Computed values

Task: estimate the LDA result for a (0 1 0)-oriented monoclinic V₂Ga₂O₇ surface [C2/m, #12] (12.8 Å thin film).
Answer: computed bandgap 0.0 eV